First-principles data

At the PBEsol level, a (110) film of CoFe (about 10 Å thick, with Pt for the outermost Fe) shows a density of states N(E) averaged over approximately E_F ± 0.2 eV of 0.906 states/eV per atom, a spin polarisation of the electronic states near the Fermi level of -60.08 % and a maximum spin magnetic moment on a single atom of 2.755 μB.
At the r2SCAN level, the (100) surface of LaNiZnSi (space group Cmmm) (6.2 Å film) shows a density of states N(E) averaged over approximately E_F ± 0.2 eV of 0.603 states/eV per atom.
At the LDA level, the (100) surface of orthorhombic nickel germanide (space group Pnma) (13.3 Å thick film) shows a density of states N(E) averaged over approximately E_F ± 0.2 eV of 0.462 states/eV per atom.
At the optB88-vdW level, the (0001) surface of CrSi2-type tantalum digermanide (11.3 Å thick film) shows a density of states N(E) averaged over approximately E_F ± 0.2 eV of 0.714 states/eV per atom.
At the PBEsol level, the (0001) surface of Li3Ga2 (space group R-3m) (13.8 Å thick film) shows a density of states N(E) averaged over approximately E_F ± 0.2 eV of 0.385 states/eV per atom.
According to PW91, Zr2Ag (space group I4/mmm) has a density of states N(E) averaged over approximately E_F ± 0.2 eV of 0.635 states/eV per atom and a mean Fermi velocity ⟨v_F⟩ of 4.140 10⁵ m/s.
According to PBE+D3(BJ), the (110) surface of LiAg2Cd (space group P4/mmm) (4.5 Å thick film) has a density of states N(E) averaged over approximately E_F ± 0.2 eV of 0.448 states/eV per atom.
According to PBEsol, the (110) surface of WMoSi4 (space group P4/mmm) (9.1 Å thick film) has a density of states N(E) averaged over approximately E_F ± 0.2 eV of 0.477 states/eV per atom.